Computed values

[r2SCAN meta-GGA] CuPtRuNb in Pmmm: partial DOS of Nb 4d states at EF per eV and Nb atom = 0.42, partial DOS of Ru 4d states at EF per eV and Ru atom = 0.16, partial DOS of Pt 5d states at EF per eV and Pt atom = 0.10, partial DOS of Cu 3d states at EF per eV and Cu atom = 0.061
[HSE06 hybrid DFT] HgCuH2F6 in P2_1/c: magnitude of the largest Cu magnetic moment within atomic spheres = 0.82 μ_B